DFT results

Compound & Symmetry & System & Theory & Remark & Result \\
\hline
Ba$_2$SnBiO$_6$ & Fm$\bar{3}$m & neutral Ba vacancy (VBa), 40-atom cell, μ$_i$ = μ$_i$(pure element) & PET-MAD-S 1.6 (machine-learned potential) & - & defect formation energy 6.87 eV \\
SrRh$_6$GeAs$_3$ & P$\bar{6}$m2 & neutral Rh vacancy (VRh) (11-fold site), 33-atom cell, μ$_i$ = μ$_i$(pure element) & hybrid DFT (HSE06) & doubtful: it includes the strain energy of another functional's geometry & defect formation energy 1.76 eV \\
Ti$_2$FeIn(110) surface & P4/mmm & 4.1 Å thin film & DFT (LDA) & doubtful: it includes the strain energy of another functional's geometry & specific surface energy 1.76 J m-2 \\
InGa$_4$As$_2$Sb$_3$(11$\bar{2}$0) surface & R3m & 4.3 Å thin film & hybrid DFT (HSE06) & - & theoretical E$_g$ 1.75 eV \\